First-principles data

According to r2SCAN+D3(BJ), HfSe2 (P6_3/mmc) has a volume of 25 Å³/atom. According to HSE06, delafossite ScCuO2 (R-3m) (+3% biaxial strain parallel to (0001)) has a me* of 0.71 m_0. According to N12, CdZn3S3Te (R3m) has a volume of 23 Å³/atom. At the SevenNet-l3i5 (machine-learned potential) level, Sc8C2N2Se3S (C2/m) (-4.5% biaxial strain parallel to (001)) shows a total energy per atom referenced to zero strain of 47.98 meV atom⁻¹ and an average in-plane stress (tensile positive) of -11.58 GPa. According to LDA, a nanosheet of AsTeCl (remark: doubtful) has a valence band maximum below the vacuum level of 5.6 eV. According to r2SCAN+rVV10, Ge3Bi2Te6 (R-3m) (shear strain of +3.6% between the [1-100] and [0001] directions) has a me* of 0.13 m_0. According to optB88-vdW, Nb2ReS4Se2 (P3m1) (remark: doubtful) has a net magnetization of 0.0 μB/atom. At the r2SCAN level, CrB-type VB (ε_[100] = -0.75%, uniaxial) shows an electronic DOS in a window of about ±0.2 eV centered on the Fermi energy of 0.288 states/eV per atom, an avg. Fermi velocity vF of 4.198 10⁵ m/s, a total energy per atom referenced to zero strain of 0.784 meV atom⁻¹ and a stress along the uniaxial loading direction (positive for tension) of -3.651 GPa.